First-principles data

Calculations on a surface Al atom (bonded to 3 N, and to Cl of the adsorbate; level with the adsorbate-free surface's top heavy atom) beside intact adsorbed MoO2Cl2 on bare AlN (10$\bar{1}$0) substrate (surface coverage 1.08 nm⁻²) with r2SCAN+rVV10 (remark: partly dissociated, with a bond stretched by over 18%; at best metastable, as a reacted form is lower) yield a shortest bond length Al-N of 1.84 Å, a longest bond length Al-N of 1.96 Å and a bond length Al-Cl (to the adsorbate) of 2.18 Å.